Calculated properties

[r²SCAN] SnIn₂AgAu₂ [#115], neutral Sn_Ag, 24-atom supercell: average displacement of first-nearest-neighbor atoms away from the defect site = 0.046 angstrom, largest displacement of a host atom = 0.185 angstrom
[r²SCAN] CuNi₄Zr [#216], neutral v_Ni, 24-atom supercell: average displacement of first-nearest-neighbor atoms away from the defect site = -0.042 angstrom, largest displacement of a host atom = 0.051 angstrom
[r²SCAN] Pb₃Fe₂TaO₉ [#164], neutral v_Pb (site 2 of 2), 30-atom supercell: average displacement of first-nearest-neighbor atoms away from the defect site = 0.044 angstrom, largest displacement of a host atom = 0.420 angstrom
[r²SCAN] CoRhRuMo [#6], neutral Co_Mo (site 1 of 2), 32-atom supercell: average displacement of first-nearest-neighbor atoms away from the defect site = -0.021 angstrom, largest displacement of a host atom = 0.048 angstrom
[r²SCAN] Sn₃Au₃CuIn₂ [#156], neutral Au_In (4-fold site), 36-atom supercell: average displacement of first-nearest-neighbor atoms away from the defect site = 0.035 angstrom, largest displacement of a host atom = 0.128 angstrom
[r²SCAN] YMg₆Ca₂ [#191], neutral Ca_Mg, 27-atom supercell: average displacement of first-nearest-neighbor atoms away from the defect site = 0.088 angstrom, largest displacement of a host atom = 0.130 angstrom
[r²SCAN] CoNiCu [P4mm], neutral Co vacancy (next to 4 Co and 8 Cu), 54-atom cell: average displacement of first-nearest-neighbor atoms away from the defect site = -0.016 angstrom, largest displacement of a host atom = 0.037 angstrom
[r²SCAN] Fe₄ZrHf [#216], neutral v_Hf, 24-atom supercell: average displacement of first-nearest-neighbor atoms away from the defect site = -0.035 angstrom, largest displacement of a host atom = 0.271 angstrom
[r²SCAN] Rh₃RuCa₂Si₄ [#115], neutral v_Ca, 30-atom supercell: average displacement of first-nearest-neighbor atoms away from the defect site = -0.011 angstrom, largest displacement of a host atom = 0.029 angstrom
[r²SCAN+rVV10] Ni₂TiTe₃ [#11], neutral v_Te (next to 3 Ni and 1 Ti), 24-atom supercell: average displacement of first-nearest-neighbor atoms away from the defect site = 0.103 angstrom, largest displacement of a host atom = 0.249 angstrom
[r²SCAN] InSc₆YN₈ [#12], neutral In_Sc (site 1 of 3), 32-atom supercell: average displacement of first-nearest-neighbor atoms away from the defect site = 0.066 angstrom, largest displacement of a host atom = 0.092 angstrom
[r²SCAN] Ge₅Si₂C [#35], neutral v_Ge (site 3 of 3), 32-atom supercell: average displacement of first-nearest-neighbor atoms away from the defect site = -0.348 angstrom, largest displacement of a host atom = 0.468 angstrom
[r²SCAN] SnCsF₃ [#62], neutral v_F (site 1 of 3), 40-atom supercell: average displacement of first-nearest-neighbor atoms away from the defect site = -0.027 angstrom, largest displacement of a host atom = 0.117 angstrom
[r²SCAN] Ca2Pt3NiSi4 [P-4m2], neutral Ni-on-Si antisite (site 1 of 3), 30-atom cell: average displacement of first-nearest-neighbor atoms away from the defect site = 0.072 angstrom, largest displacement of a host atom = 0.165 angstrom
[r²SCAN] Sn₅Ge₂Si₅ [#1], neutral v_Ge (next to 2 Si and 2 Sn), 24-atom supercell: average displacement of first-nearest-neighbor atoms away from the defect site = -0.389 angstrom, largest displacement of a host atom = 0.664 angstrom
[r²SCAN] ZnFr₂F₅ [#123], neutral v_F (6-fold site), 32-atom supercell: average displacement of first-nearest-neighbor atoms away from the defect site = 0.155 angstrom, largest displacement of a host atom = 0.155 angstrom
[r²SCAN] In3Al2P4Sb [Cm], neutral In vacancy (site 3 of 3), 30-atom cell: average displacement of first-nearest-neighbor atoms away from the defect site = -0.150 angstrom, largest displacement of a host atom = 0.233 angstrom
[GGA-PBEsol] Pu₂O₂S [#164], neutral v_S, 30-atom supercell: average displacement of first-nearest-neighbor atoms away from the defect site = 0.085 angstrom, largest displacement of a host atom = 0.085 angstrom
[r²SCAN] Mg₂CaPAs [#156], neutral v_Mg (next to 1 As and 3 P), 30-atom supercell: average displacement of first-nearest-neighbor atoms away from the defect site = 0.133 angstrom, largest displacement of a host atom = 0.219 angstrom
[r²SCAN] ZnCd₂S₂Se [#156], neutral v_Se, 24-atom supercell: average displacement of first-nearest-neighbor atoms away from the defect site = -0.303 angstrom, largest displacement of a host atom = 0.554 angstrom
[r²SCAN] Ir₂Ti₂La [#139], neutral v_Ti, 25-atom supercell: average displacement of first-nearest-neighbor atoms away from the defect site = 0.151 angstrom, largest displacement of a host atom = 0.153 angstrom
[r²SCAN] In₆N₂PAs₃ [#1], neutral v_N (site 2 of 2), 24-atom supercell: average displacement of first-nearest-neighbor atoms away from the defect site = 0.069 angstrom, largest displacement of a host atom = 0.630 angstrom
[GGA-PBEsol] AmRbCO₅ [#194], neutral v_O (4-fold site), 48-atom supercell: average displacement of first-nearest-neighbor atoms away from the defect site = 0.067 angstrom, largest displacement of a host atom = 0.162 angstrom
[r²SCAN] Al₇CuNiPt₃ [#38], neutral v_Al (site 3 of 5), 24-atom supercell: average displacement of first-nearest-neighbor atoms away from the defect site = -0.077 angstrom, largest displacement of a host atom = 0.107 angstrom
[r²SCAN] RuNiCu9Al [P3m1], neutral Cu vacancy (next to 8 Cu), 36-atom cell: average displacement of first-nearest-neighbor atoms away from the defect site = -0.169 angstrom, largest displacement of a host atom = 0.273 angstrom
[r²SCAN] Ti4SiC2Sb [P-6m2], neutral Ti-on-Sb antisite, 32-atom cell: average displacement of first-nearest-neighbor atoms away from the defect site = 0.009 angstrom, largest displacement of a host atom = 0.055 angstrom
[r²SCAN] Al₃Ni₃PtCo [#6], neutral v_Al (site 2 of 3), 24-atom supercell: average displacement of first-nearest-neighbor atoms away from the defect site = -0.037 angstrom, largest displacement of a host atom = 0.056 angstrom
[r²SCAN] HfV6Ga6 [Immm], neutral Ga vacancy (7-fold site), 26-atom cell: average displacement of first-nearest-neighbor atoms away from the defect site = -0.050 angstrom, largest displacement of a host atom = 0.158 angstrom
[GGA-PBEsol] GaFeMo [#189], neutral v_Fe (next to 2 Fe, 6 Ga and 3 Mo), 27-atom supercell: average displacement of first-nearest-neighbor atoms away from the defect site = -0.037 angstrom, largest displacement of a host atom = 0.192 angstrom
[r²SCAN] Cu₂Ni₃Co₂ [#107], neutral v_Cu (next to 8 Cu and 4 Ni), 35-atom supercell: average displacement of first-nearest-neighbor atoms away from the defect site = -0.031 angstrom, largest displacement of a host atom = 0.052 angstrom
[r²SCAN] Ga₃Zn₃Mg₁₀ [#189], neutral Zn_Ga, 32-atom supercell: average displacement of first-nearest-neighbor atoms away from the defect site = -0.017 angstrom, largest displacement of a host atom = 0.045 angstrom
[GGA-PBEsol] Al₃InP₂As₂ [#1], neutral v_Al (site 1 of 3), 32-atom supercell: average displacement of first-nearest-neighbor atoms away from the defect site = -0.570 angstrom, largest displacement of a host atom = 2.153 angstrom